Calculated properties

According to HSE06 on r2SCAN geometries, an O atom (bonded to 1 In, 1 Ga and 1 Zn; 2.28 Å from the defect) at interstitial H (charge -1; as a hydroxyl; nearest metals Ga at 2.5 Å, Ga at 2.6 Å, In at 2.8 Å, Ga at 3.1 Å and Ga at 3.1 Å) in amorphous In-Ga-Zn oxide (In:Ga:Zn = 2:1:1) (remark: such values missed their lab check; a learned potential made the glass; it may ionize in a larger cell; metals trap two of the electrons, and in HSE06 such forms are almost never as stable as charge +1; includes a lasting rearrangement of the glass) has an oxygen-17 quadrupolar coupling C_Q of 5.40 MHz.
According to DLPNO-CCSD(T)/CBS//B3LYP-D4 plus ωB97M-V/SMD solvation, the aqueous reaction SiF2(NHSiH3)2 + H3PO4 → SiH3(NH2) + SiF2(NHSiH3)(OP(O)(OH)2) (undissociated molecules at 1 mol/L in pure water, no explicit solvent) (remark: checked against only a few measurements) has a Δ$_r$G(25 °C) of -18.8 kJ/mol.
According to r2SCAN, Be on C's site in C (Fd-3m) (net spin 2 μB at charge 0 and 1 μB at charge -1) (remark: the spin is unsure; such energies were too low in their lab check) has a photon energy of vertical emission on electron capture at charge 0, if radiative of 3.47 eV, a vertical absorption energy for exciting an electron from the defect at charge -1 to the conduction band of 3.78 eV, a vertical emission energy for radiative capture of a hole by the defect in charge state -1 of 0.58 eV and an E$_{abs}$ for hole photoemission to the valence band from q = 0 (vertical) of 0.89 eV.
At the HSE06-D3(BJ)//r2SCAN+rVV10 level, the reaction MoF6 → MoF5* + F* at a full inhibitor layer of ethanol (bound by EtOH + OH* → C2H5O* + H2O; 3.4 per nm²), less one molecule per cell, on amorphous SiO$_2$ film surface with an areal OH density of 4.1/nm² (1.45 nm² periodic slab model) (remark: not checked against measurements; a product has no bond to the surface, and might desorb; one patch of a glass that a learned potential made; the slab has a lower form) shows a reaction energy to the adsorbed products, relative to the separated reactants of -0.88 eV.
At the DD-PBE0 level, O-site N in amorphous In-Ga mixed oxide ([In]:[Ga] = 1:2) (O site, d(O–Ga) = 1.93, 1.95, 1.97 Å and d(O–In) = 2.15 Å in the defect-free cell) (remark: a learned potential made the glass; not checked against measurements, and a related check on crystals missed; one site in one model; may include the glass's own relaxation; includes a lasting rearrangement of the glass) shows a (+1/−1) charge transition level below the CBM of 1.18 eV and a (+1/−1) charge transition level above the VBM of 2.82 eV.
At the optB88-vdW//r2SCAN+rVV10 level, the reaction WCl5 → WCl5* (in which the surface's Si-N bond parts) on amorphous Si3N4 with 4.3 NH2 and 4.3 NH per nm² (1.16 nm² cell) (remark: r2SCAN+rVV10 missed its lab check on barriers; includes a surface proton's move; its edge-sharing tetrahedra may be unusually reactive; one patch of a glass that a learned potential made; the slab has a lower form) shows an activation barrier relative to the adsorbed state of 1.14 eV.
According to rev-vdW-DF2, H loss from cyclo[CH$_2$CH$_2$CH$_2$CH$_2$CHCH]* to the surface, giving cyclo[CH$_2$CH$_2$CH$_2$CHCHCH]* + H*, on W(110) (remark: not checked against measurements) has a reaction energy for separately adsorbed reactants and products of -0.49 eV.
At the HSE06 on r2SCAN geometries level, an O atom (bonded to 2 In and 1 Ga; to 2 In, 1 Ga and 1 Zn without the defect; 2.71 Å from the defect) at an O vacancy holding one H (charge -1; as H on metal; the missing O was bonded to 3 In and 1 Ga; nearest metals Ga at 1.6 Å, In at 2.2 Å, In at 2.4 Å, In at 2.5 Å and Ga at 3.4 Å) in amorphous In-Ga-Zn oxide (In:Ga:Zn = 2:1:2) (remark: such values missed their lab check; a learned potential made the glass; it may ionize in a larger cell; metals trap two of the electrons, and in HSE06 such forms are almost never as stable as charge +1; includes a lasting rearrangement of the glass) shows an oxygen-17 quadrupolar coupling C_Q of 3.92 MHz.
According to r2SCAN+rVV10, the band of the antisymmetric Ge-H stretch of GeH3 bonded to Ge (2 modes per cell) at the reacting site after the step GeH4(g) → GeH3* + H* (at the two atoms of one dimer (bare Si and bare Ge)) on otherwise H-covered Si(001)-2×1 (2.4 nm² cell) (remark: the product may have lower forms) has an intensity-weighted average harmonic wavenumber of 2141 cm^-1, a ν$_{anh}$ (Morse estimate) of 2063 cm^-1 and a harmonic frequency of the deuterated isotopologue (D replacing H) of 1527 cm^-1.
According to r2SCAN, Zr on In's site in bixbyite In2O3 (Ia-3) (charge +1, on the In site with 6 O at 2.13 to 2.23 Å, atom: O with 1 Zr at 2.10 Å and 3 In at 2.19 to 2.30 Å, 2.1 Å from the defect) has a ground-state partial charge on oxygen from Bader analysis of -1.31 e and a Bader charge difference Δq of O (defective minus pristine crystal) of -0.02 e.
According to PBEsol (partly with r2SCAN force constants) + T-matrix and Boltzmann transport, a substitutional Sb impurity in Ge (q = +1, defect density 1×10²⁰ cm⁻³, RTA at 300 K, without phonon-carrier scattering) (remark: the same calculation in r2SCAN missed its lab check on dopants that give free carriers; the host's gap nearly or wholly closes in this functional) has a cut-off frequency below which phonon modes account for 50% of the lattice heat conduction of 1.1 THz and a phonon mean free path (MFP) at which cumulative κ reaches 50% of the total of 620 nm.
At the r2SCAN level, a Pd atom occupying a Si lattice site in zincblende SiGe (F-43m) (alloy with ordered site occupancies, energetically preferred defect structure taken separately for each charge) (remark: the same atoms are lower as another defect; the spin is unsure; not checked against measurements) shows a (0/−1) charge transition level above the VBM of 0.58 eV, a dε(0/-1)/dP, referenced to the VBM of 2 meV/GPa and a pressure coefficient of E$_C$ − ε(0/-1) of -20 meV/GPa.
At the r2SCAN level, Mg at the coincidence heterointerface of Cu(111) on Si-terminated 3C-SiC(111) (substitutional at the most loosely packed Cu site, 0.72 nm² per solute, 13:9 supercell matching, rotation 13.9°, in-plane strain in SiC of -1.4% and -1.4%) (remark: not checked against measurements; an idealized interface, with no sites tried inside the SiC) shows an E$_{seg}$ relative to a substitutional site in bulk Cu (negative if bound) of -0.07 eV.
According to r2SCAN, H_O in low-density a-InGaZnO$_4$ (5.24 g/cm³) (H sitting 1.57 Å from the Ga it is bonded to, first O neighbour of H at 2.75 Å, defect in the 0 charge state) (remark: a learned potential made the glass) has a Bader charge on H of -0.42 e.
At the r2SCAN level, Co$_\text{i}$ diffusion in monoclinic HfO$_2$ (P2$_1$/c) (path: the lowest for long-range travel along one line, charge +2) (remark: a change of spin could lower the barrier; a rival form or path lies close; the supercell may bias an open shell's anisotropy; not checked against measurements) shows a biaxial strain sensitivity of the activation energy for migration, (001) plane, tension positive of -55 meV/% and a strain derivative of the migration barrier for uniaxial stress along [100] (tensile strain positive) of -21 meV/%.
According to HSE06, N on O's site next to N on O's site in wurtzite ZnO (P63mc) (charge +1, spin 1/2, about C1 symmetry, nucleus: Zn with 3 O at 1.95 to 2.00 Å and 1 Zn at 2.57 Å, 5.25 Å from the atom with the most spin) (remark: this charge is never the stable one; the isotropic part lacks core polarization) has a ⁶⁷Zn HFC tensor eigenvalue of least magnitude of 29.0 MHz, an intermediate-magnitude principal value of the ⁶⁷Zn hyperfine tensor of 29.1 MHz and a zinc-67 hyperfine interaction along the principal axis of strongest coupling of 31.6 MHz.
At the r2SCAN + Boltzmann transport with a constant mean free path level, Sn$_6$Ru$_4$Y (I-42m) (r2SCAN-relaxed structure) (remark: not checked against measurements) shows an orbital magnetoresistance with the field perpendicular to the current (three-axis average, field × mean free path = 100 T nm) of 1.0 %, an orbital magnetoresistance with the field perpendicular to the current (three-axis average, field × mean free path = 1000 T nm) of 38 %, a three-axis-averaged longitudinal orbital magnetoresistance at Bλ = 100 T·nm of 0.49 % and a three-axis-averaged longitudinal orbital magnetoresistance at Bλ = 1000 T·nm of 19 %.
At the optB88-vdW//rev-vdW-DF2 level, MoF$_4$ adsorbed on the Mo (321) facet (remark: the same calculation in rev-vdW-DF2 missed its lab check on binding energies; some starts fell apart, so it may be short-lived) shows a ΔG of adsorption at 200 °C and a pressure of 10 Pa, harmonic adsorbate model of -3.71 eV, a ΔG of adsorption at 300 °C and a pressure of 10 Pa, harmonic adsorbate model of -3.41 eV and a ΔG of adsorption at 400 °C and a pressure of 10 Pa, harmonic adsorbate model of -3.10 eV.
According to LAK on r2SCAN geometries, an O atom (bonded to 1 In and 2 Ga; 2.95 Å from the defect) (the higher in coupling of 2 such) at an O vacancy holding two H (charge 0; as two H on metals; the missing O was bonded to 3 Ga; nearest metals Ga at 2.0 Å, Ga at 2.0 Å, Ga at 2.5 Å, Ga at 3.2 Å and Ga at 3.6 Å) in amorphous In-Ga oxide (In:Ga = 1:5) (remark: such values missed their lab check; a learned potential made the glass) has an oxygen-17 quadrupolar coupling C_Q of 4.43 MHz.
According to r2SCAN, monoclinic (P21/c) ZrO$_2$ in which Si takes 12.5% of the metal sites by successively filling neighbouring metal planes normal to the a axis of the polar structure (unstrained Zr$_{28}$Si$_4$O$_{64}$ supercell) (remark: not checked against measurements) has an E − E_Pca2_1 of -33.3 meV per formula unit.
At the ωB97M-V//ωB97X-D3(BJ) level, the gas-phase dissociative ionization e⁻ + AlH3(OMe2) → AlH2(OMe2)⁺ + H + 2 e⁻ (remark: not checked against measurements) shows a 0 K thermochemical threshold energy of 8.91 eV.
According to LAK on r2SCAN geometries, an O atom (of a hydroxyl; neighbours Ga at 1.85 Å (which has 4 O), Ga at 1.97 Å (4 O); H at 0.984 Å; 0.98 Å from the defect) at interstitial H (charge -1; as a hydroxyl; nearest metals Ga at 2.5 Å, Ga at 2.5 Å, Zn at 2.9 Å, Ga at 3.0 Å and Ga at 3.2 Å) in amorphous oxide of Ga and Zn in the atomic ratio 2:1 (remark: such values missed their lab check; a learned potential made the glass; metals trap two of the electrons, and in HSE06 such forms are almost never as stable as charge +1; includes a lasting rearrangement of the glass) has an oxygen-17 quadrupolar coupling C_Q of 6.57 MHz and a quadrupolar asymmetry of 0.86.
According to transition-state theory on r2SCAN+rVV10, the reaction HfCp2Cl2 → Hf(C5H5)2Cl* + Cl* (HfCp2Cl2 = dichlorobis(cyclopentadienyl)hafnium) on bare TiN(100) (1.16 nm² cell, gas at 10 Pa) (remark: this method missed its lab check on sticking probabilities) has a log10 of the pre-exponential factor for the reaction from the adsorbed state in s⁻¹ at 250 °C of 12.3 and a log10 of the forward rate constant from the adsorbed state (s⁻¹) at 250 °C of 7.8.
According to ωB97M(2)//PBE0-D3(BJ), the gas-phase reaction GeH3(nPr) → GeH2 + C3H8 (remark: not checked against measurements) has a ΔrH(298 K) of 137.0 kJ/mol.